First-principles data

- IrF5 adsorbed on Ir(211): detailed balance with unit sticking on r2SCAN+rVV10//rev-vdW-DF2 (remark: the same calculation in rev-vdW-DF2 missed its lab check on binding energies) log10 of the desorption rate constant in s⁻¹ (200 °C) -35.8, log10 of the desorption rate constant in s⁻¹ (300 °C) -26.3, log10 of the desorption rate constant in s⁻¹ (400 °C) -19.7
- cubic Co (space group Fm-3m), C at a vacancy trap site, ferromagnetic state: r2SCAN on rescaled RPBE geometries (remark: not checked against measurements; this functional tends to overestimate metals' moments) log10 of the vacancies per host atom needed to trap half of the C (100 °C) -5.6, log10 of the vacancies per host atom needed to trap half of the C (400 °C) -3.5, log10 of the vacancies per host atom needed to trap half of the C (800 °C) -2.6
- gas-phase dissociative attachment (e + Co(SiCl3) → SiCl3 + Co⁻): B2GP-PLYP-D3(BJ)//ωB97X-D3(BJ) (remark: not checked against measurements) thermochemical threshold energy at 0 K 1.83 eV
- a-InGaZnO4 (cooling rate 3 K/ps), Zn atom (bonded to 4 O; 2.39 Å from the defect) at interstitial H (charge -1; as a hydroxyl; nearest metals Ga at 2.4 Å, In at 2.4 Å, Zn at 2.4 Å, In at 2.7 Å and Ga at 3.4 Å): LAK on r2SCAN geometries (remark: such values missed their lab check; a learned potential made the glass; metals trap two of the electrons, and in HSE06 such forms are almost never as stable as charge +1; includes a lasting rearrangement of the glass) quadrupole coupling C_Q of ⁶⁷Zn 23.1 MHz
- adsorbate-free Si(001)-(2×1) with one Ga atom immediately below the reaction site, reaction SiH2Cl2(g) → SiHCl2* + H* (dissociative adsorption) at the two atoms of one dimer (bare Si and bare Si), slab model with a 2.36 nm² lateral cell: transition-state theory on HSE06-D3(BJ)//r2SCAN+rVV10 (remark: r2SCAN+rVV10 missed its lab check on barriers) log10 of the rate of crossing the barrier in s⁻¹ (from the gas at 1 Torr, per free site, 400 °C) 3.1, log10 of the rate of crossing the barrier in s⁻¹ (from the gas at 1 Torr, per free site, 600 °C) 2.7, log10 of the rate of crossing the barrier in s⁻¹ (from the gas at 1 Torr, per free site, 800 °C) 2.5, log10 of the rate of crossing the barrier in s⁻¹ (from the gas at 1 Torr, per free site, 1000 °C) 2.4, log10 of the rate constant of crossing the barrier in s⁻¹ (from the adsorbed state, 400 °C) 10.8, log10 of the rate constant of crossing the barrier in s⁻¹ (from the adsorbed state, 600 °C) 11.1
- hydroxylated monoclinic HfO2(-111), with 2.3 terminal OH and 2.3 bridging OH per nm², adsorbed product of the step O-H* + HfCp2Cl2 → O-Hf(C5H5)2Cl* + HCl, coverage 0.76 per nm²: r2SCAN on r2SCAN+rVV10 geometries (remark: the product may have lower forms) shift of the vacuum level by the adsorbate (relative to the adsorbate-free surface) -0.73 eV
- rutile MgF2, silicon replacing magnesium: HSE06 hybrid DFT (remark: the host's gap may be too narrow) transition level above valence band (+2/0) 6.69 eV, transition level below conduction band (+2/0) 2.77 eV
- TiN(111), with a full layer of O in the places of the next N, and H on one O in three, Zr atom (bonded to 4 Cl, and to O of the surface) of intact adsorbed ZrCl4, coverage 1.08 per nm²: PBEsol ΔSCF on r2SCAN+rVV10 geometries (remark: not checked against measurements; an idealized termination; less sure for a transition metal in a compound) core-level Zr 3d5/2 binding-energy shift (relative to Zr bonded to 4 Cl in gaseous ZrCl4, after adding the adsorbate-free surface's work function) -4.10 eV
- quartz (SiO2) (space group P3221), silicon self-interstitial, defect charge +2, C1 point symmetry: PBEsol at r2SCAN's lattice (remark: further local modes may be missing) bond length Si-O (the shortest at the defect) 1.632 Å
- the gas-phase ion-pair formation e⁻ + Mo(CO)5(CNMe) → Mo(CO)5⁺ + CNMe⁻ (as loosely held pieces) + e⁻, CNMe: methyl isocyanide: ωB97M-V//ωB97X-D3(BJ) (remark: not checked against measurements; far from the other functionals) thermochemical threshold energy at 0 K 9.85 eV
- Si, zirconium interstitial defect, charge +2, spin 1, about C3v symmetry, nucleus: Si with 4 Si at 2.35 to 2.53 Å and 1 Zr at 2.79 Å, 2.79 Å from the atom with the most spin, mean of 3 alike: HSE06 hybrid DFT (remark: the isotropic part lacks core polarization) principal ²⁹Si hyperfine value (smallest in size) -1.02 MHz, principal ²⁹Si hyperfine value (middle in size) 5.56 MHz, principal ²⁹Si hyperfine value (largest in size) 6.10 MHz
- rutile TiO2, sodium replacing titanium, best-case growth conditions for incorporation, μ_Na = -2.69 eV and μ_Ti = -7.76 eV with the elemental standard states as zero: r2SCAN with HSE06 band edges (remark: not checked against measurements) formation energy with Fermi level at valence band top (charge +1) 4.67 eV, formation energy with Fermi level at valence band top (charge 0) 5.33 eV, formation energy with Fermi level at valence band top (charge -1) 6.36 eV, formation energy with Fermi level at valence band top (charge -3) 6.87 eV, formation energy with Fermi level in mid gap 1.80 eV